DFT results

We ran r²SCAN+rVV10 on a shorted FeCAP made of (001)-oriented Pca21 Hf₀.₅Zr₀.₅O₂ and (100)-oriented, oxygen-terminated RuO₂ electrodes (8 cation planes thick, ordered alloy, rutile RuO2 strained to fit the film, abrupt single-domain model, polarization counted from cubic fluorite, with 1/2 O added and 1/2 H added for each outermost cation at its top interface, polarized away from the top interface, at the interface that the polarization points toward) (remark: not checked against measurements; the film became distorted at an interface; the film reconstructed here) and found that its area-normalised count of contacts from film zirconium to electrode ruthenium is 7.6 per nm², its minimum distance between Zr in the film and Ru in the electrode is 2.96 Å and its mean separation of film Zr and electrode Ru atoms in contact across the interface is 3.24 Å.